Crystal, Symmetry, Case, Theory, Remark, Result
BeZn2Hg2Te5, P1, -, HSE, -, enthalpy of formation -0.44 eV per atom
ordered RuGe0.2Si0.8, P4/mmm, -, r²SCAN, -, electronic density of states near the Fermi level (within about 0.2 eV) 0.096 states/eV per atom
Y2SbTe, P4/mmm, "(110) facet, d_slab = 12.2 Å", HISS+SOC, doubtful, WF 3.08 eV
Mn7FeB8, Cm, -, PET-OMat-S (machine-learned potential), -, enthalpy of formation -0.51 eV per atom
Mn8FeCoPt6, Fmmm, -, PET-OMat-S (machine-learned potential), not the ground state, enthalpy of formation -0.25 eV per atom
Hf2Zr3Sb3, P6_3/mcm, -, optB88-vdW, -, electronic density of states near the Fermi level (within about 0.4 eV) 0.847 states/eV per atom
Pt2Pd3Zn2, C2/m, "(100) surface, 8.7 Å film", r²SCAN, -, WF 4.75 eV
ordered In0.5Ga0.5N, Pm, "zinc-on-gallium substitution (Zn(Ga)) (site 2 of 3), 1 out of 6", r2SCANh, doubtful, total spin magnetic moment of the cell 0.250 μB; largest local magnetic moment (spin contribution) 0.079 μB